Within r²SCAN+rVV10, layered hexagonal ZnO alloyed with Ca (25% of the cation sublattice), flat layers imposed (clamped to the wurtzite phase's (0001) plane at +1% biaxial strain, one quasi-random Zn36Ca12O48 cell) is found to have an effective coordination number of Zn of 3.4, a mean bond length of Zn of 1.943 Å, an effective coordination number of Ca of 4.6, a mean bond length of Ca of 2.213 Å, an effective coordination number of O of 3.4 and a mean bond length of O of 1.988 Å.

zinc blende ZnO with Se on 8.33% of the anion sites (stress-free, Zn48O44Se4 cell) was studied in r²SCAN+rVV10, where its effective coordination number of Zn equals 3.8, its mean bond length of Zn equals 1.984 Å, its effective coordination number of O equals 4.0, its mean bond length of O equals 1.976 Å, its effective coordination number of Se equals 4.0 and its mean bond length of Se equals 2.363 Å.